First-principles data

Crystal & Space group & System & Functional & Remark & Result \\
\hline
Al$_3$PtNb$_2$ & P6$_3$/mmc, no. 194 & - & OFR2 & - & mean atomic volume 15.4 Å3/atom \\
Mg4SSe2Te & C2/m & - & r2SCAN0 & - & calculated E$_{gap}$ 2.85 eV \\
Ti$_2$NbC$_2$ & R$\bar{3}$m, no. 166 & - & PET-OMAD-S (machine-learned potential) & - & mean atomic volume 12.2 Å3/atom \\
PtRh$_2$Ru & I$\bar{4}$m2, no. 119 & - & rev-vdW-DF2 & - & ΔH$_f$ 0.01 eV/atom \\
NbScSr$_2$O$_6$ & C2/m, no. 12 & - & DFT (PBEsol) & without LO-TO splitting & highest Γ-point phonon frequency 806 cm-1 \\
ordered In$_{0.4}$Ga$_{0.2}$Al$_{0.4}$Sb & R3m, no. 160 & - & GAM & without LO-TO splitting & highest Γ-point phonon frequency 296 cm-1 \\
InYS$_2$ & R$\bar{3}$m, no. 166 & - & DFT (PBEsol) & - & bulk elastic modulus 48 GPa \\
Nb$_3$N & P$\bar{6}$m2, no. 187 & - & DFT (PBEsol) & - & mean atomic volume 14.6 Å3/atom \\
Pt$_6$MoMg & P4/mmm, no. 123 & - & DFT (r2SCAN) & - & density of electronic states g(E) within roughly 0.2 eV on either side of the Fermi level 0.643 states/eV per atom \\
PdTa & P4/nmm, no. 129 & -0.8% uniaxial strain along [100] & hybrid DFT (HSE06) & - & density of electronic states g(E) within roughly 0.2 eV on either side of the Fermi level 0.362 states/eV per atom; avg. Fermi velocity v$_F$ 6.039 10⁵ m/s; elastic strain energy 0.511 meV/atom; uniaxial stress (tension positive) -1.301 GPa \\
Zn$_5$CuPt$_2$ & I4/mmm, no. 139 & - & DFT (PBEsol) & - & lowest optical-branch frequency at the BZ center (negative for an imaginary mode) 54.12 cm-1; phonon-induced electrical resistivity parallel to the basal plane at 300 K 10.62 uOhm cm; phonon-limited resistivity along the c axis at 300 K 8.182 uOhm cm; EPC constant λ 0.393; electronic mean free path ℓ at 300 K 9.916 nm \\
ordered Hf$_{0.5}$Ti$_{0.5}$PdCuAl & P$\bar{4}$m2, no. 115 & - & vdW-DF-C09 & - & density of electronic states g(E) within roughly 0.2 eV on either side of the Fermi level 0.463 states/eV per atom \\